Compound & Symmetry & System & Method & Remark & Equilibrium activation energy of diffusion by Al vacancies, from its most stable site (Au-rich) [eV] & Equilibrium activation energy of diffusion by Al vacancies, from its most stable site (Al-rich) [eV] \\
\hline
AuAl2 & Fm-3m & dissolved Zn, rich limits set by the pure elements or spontaneous vacancies, ignoring other compounds & PBEsol on r2SCAN geometries & the same calculation in r2SCAN missed its lab check & 2.19 & 3.22 \\